Calculated properties

PET-OMat-S (machine-learned potential) predicts that ordered Hf0.5Ti2.5Ga2 (P4/m) has a bulk modulus K of 116 GPa.
PET-OMat-S (machine-learned potential) predicts that Ti3Co4Rh (R-3m) (remark: without LO-TO splitting) has a highest-frequency Γ mode without LO–TO splitting of 313 1/cm.
vdW-DF-cx gives PbIn2Se2Te2 (I-4m2) a formation energy per atom of -0.3 eV/atom.
HSE06 hybrid DFT predicts that InGa2 (I4/mmm) (+3% biaxial strain in the (001) plane) has a N(E) within ~0.2 eV of EF of 0.389 states/eV per atom and an average vF of 14.29 10⁵ m/s.
r2SCAN meta-GGA predicts that Sc4ZrTaCo6 (I4/mmm) has a bulk modulus K of 123 GPa.
TM predicts that Mg2Ni3Si Laves phase (-3% uniaxial strain along [0001], other dimensions held) has a N(E) within ~0.2 eV of EF of 0.359 states/eV per atom, a strain energy of 11.56 meV per atom and a σ_uniaxial (tensile > 0) of -9.538 GPa.
DFT-LDA predicts that TiPbC2 (P3m1) has a theoretical VBM–CBM gap of 0.0 eV.
LDA (VWN) predicts that YZn2Ga2 (I4/mmm) has a theoretical VBM–CBM gap of 0.0 eV.
r2SCAN meta-GGA predicts that AuCu2Sn3 (P63/mmc) has a lattice constant a of 4.211 Å, a lattice parameter c of 15.64 Å, a theoretical density of 9.407 g cm⁻³ and an avg. NN distance rNN of 2.628 Å.
PET-OMat-S (machine-learned potential) predicts that HfTi2Si3 (P-1) (remark: without LO-TO splitting) has a highest-frequency Γ mode without LO–TO splitting of 457 1/cm.
PET-OMat-S (machine-learned potential) gives SrMnAs (P4/nmm) (at 4.5 GPa) a bulk modulus K of 61 GPa.
optPBE-vdW predicts that LaAuSe2 (Pc) has a formation energy per atom of -1.2 eV/atom.